## cassiterite (tin dioxide)
MVS results
calculated energy gap: 2.1 eV
lab value: band gap = 3.6 eV (bulk)